Simulation summary

gas-phase dissociation SiF3(OiPr) → SiF2(OiPr) + F / CCSD(T)//ωB97X-D3(BJ) (remark: not checked against measurements) / BDE(0 K): 7.11 eV
gas-phase dissociation Al(nBu)Cl2 → AlCl2 + nBu / B2GP-PLYP-D3(BJ)//ωB97X-D3(BJ) (remark: not checked against measurements) / BDE(0 K): 3.36 eV
the gas-phase dissociation MnI(CO)3 → MnI(CO)2 + CO / B2GP-PLYP-D3(BJ)//ωB97X-D3(BJ) (remark: not checked against measurements; a ground state's spin is unsure; spin-contaminated) / BDE(0 K): 1.73 eV
Mo(CO)(N2)(g) dissociating to Mo(CO)(g) and N2(g) / ωB97M-V//ωB97X-D3(BJ) (remark: not checked against measurements; a ground state's spin is unsure) / BDE(0 K): 0.67 eV
cleavage of the MoO–Cl bond in gas-phase MoOCl / PBE0-D3(BJ)//ωB97X-D3(BJ) (remark: not checked against measurements) / BDE(0 K): 4.66 eV
gas-phase dissociation SnH3(NHMe) → SnH2(NHMe) + H / r²SCAN-D4//ωB97X-D3(BJ) (remark: not checked against measurements) / BDE(0 K): 2.86 eV
GeH(NH2)3(g) dissociating to GeH(NH2)2(g) and NH2(g) / PBE0-D3(BJ)//ωB97X-D3(BJ) (remark: not checked against measurements) / BDE(0 K): 3.56 eV
gas-phase dissociation MoCp(OH) → MoCp + OH / PBE0-D3(BJ)//ωB97X-D3(BJ) (remark: not checked against measurements) / BDE(0 K): 5.23 eV
gas-phase dissociation PH2Ph → PH2 + Ph / ωB97M-V//ωB97X-D3(BJ) (remark: not checked against measurements) / BDE(0 K): 3.54 eV
CF3CH2OH(g) dissociating to CF3(g) and CH2OH(g), parent molecule: 2,2,2-trifluoroethanol / B2GP-PLYP-D3(BJ)//ωB97X-D3(BJ) (remark: not checked against measurements) / BDE(0 K): 3.96 eV
the gas-phase dissociation GaF3(C2H4) → GaF3 + C2H4 / B2GP-PLYP-D3(BJ)//ωB97X-D3(BJ) (remark: not checked against measurements) / BDE(0 K): 0.71 eV
the gas-phase dissociation SnMeCl3 → SnCl3 + CH3 / CCSD(T)//ωB97X-D3(BJ) (remark: not checked against measurements) / BDE(0 K): 2.96 eV